First-principles data

- Na5Ca3SbN [P4mm], wavelength: 800, thickness: 10: r2SCAN, from the optical spectrum plasma frequency ωp of the free electrons 2.67 eV
- AgInSiTe4 [I-4], temperature: 300: r2SCAN meta-GGA c-axis lattice thermal conductivity at room temperature from the Boltzmann transport equation with r2SCAN 1.97 W/m-K
- MgO (magnesium oxide) [P63/mmc]: r2SCAN meta-GGA ΔEf -2.95 eV/atom; vs measured: MgO (Fm-3m): formation enthalpy -601.7 kJ/mol, or -3.1181 eV/atom (298 K, coarse-crystalline)
- CsAgIn2Te4 [P3121]: r2SCAN meta-GGA κ_lat along the a axis at room temperature from the phonon Boltzmann equation in r2SCAN 0.57 W/m-K, lattice thermal conductivity along the b axis at room temperature (BTE, r2SCAN) 0.57 W/m-K, c-axis lattice thermal conductivity at room temperature from the Boltzmann transport equation with r2SCAN 0.56 W/m-K, κ-weighted median phonon MFP (r2SCAN, BTE, 300 K) 33.9 nm, average LTC at room temperature excluding isotope scattering, from r2SCAN Boltzmann transport calculations 0.57 W/m-K, r2SCAN BTE 4ph share of heat-carrying phonon scattering at room temperature 10.6 %
- Li8Ti3TaN8 (lithium titanium tantalum nitride) [P-3m1], double counting: following, bands: r2scan, kelvin: 600, wavelength: 5000: r2SCAN+DMFT at 600 K with no U on the anions, paramagnetic, from the conductivity under 0.5 eV ħω_p (DMFT, σ(ω) integrated from 0 to 0.5 eV) 2.48 eV
- CaYSbS [R3m]: r2SCAN, with independent particles film k at 193 nm 1.83, film n at 193 nm 1.97
- chalcopyrite-type ZnSiP2: r2SCAN meta-GGA ΔEf -0.40 eV/atom; vs measured: formation enthalpy -123.9 kJ/mol
- Fe5Si3 (iron silicide) [Cmmm]: revTPSS net magnetic moment μ 0.50 μB/atom; vs measured: Fe5Si3 (D8_8 (Mn5Si3 type), P63/mcm): saturation moment per atom 0.606 μB (0 K)